We ran r2SCAN on Ir self-diffusion along the coincidence interface of Ir(111) with Ta-terminated WC-type TaN(0001) (16:13 supercell match, relative rotation 13.9°, with the strain (2.7% and 2.7%) applied to TaN) (remark: this method missed its lab check; an idealized interface) and found that its E$_{m}$(V_Ir) along [-101] is 1.88 eV, its E$_{m}$(V_Ir) along [1-21] is 1.88 eV, its Ir SIA migration energy along [-101] is 2.54 eV and its Ir SIA migration energy along [1-21] is 2.54 eV.